Calculations on AlGeTe₃ [#148] (temperature: 300, doping: 19) with scattering in proportion to the density of states in r2SCAN yield a S (n_e = 10¹⁹ cm⁻³, T = 300 K, τ⁻¹ ∝ DOS) of -261 uV/K and a Seebeck coefficient α at n_h = 10¹⁹ cm⁻³ and T = 300 K with relaxation time τ ∝ 1/DOS of 356 uV/K. Calculations on MgHgO₂ [#166] (temperature: 300, bands: hse06, doping: 19) with Boltzmann transport with scattering in proportion to the density of states (r2SCAN's bands fitted to HSE06's, with spin-orbit coupling) yield a S (n_e = 10¹⁹ cm⁻³, T = 300 K, τ⁻¹ ∝ DOS) of -340 uV/K and a Seebeck coefficient α at n_h = 10¹⁹ cm⁻³ and T = 300 K with relaxation time τ ∝ 1/DOS of 313 uV/K. With scattering in proportion to the density of states in r2SCAN, we obtain for ZnGaBS₄ [#82] (temperature: 300, doping: 19) a S (n_e = 10¹⁹ cm⁻³, T = 300 K, τ⁻¹ ∝ DOS) of -168 uV/K and a Seebeck coefficient α at n_h = 10¹⁹ cm⁻³ and T = 300 K with relaxation time τ ∝ 1/DOS of 319 uV/K.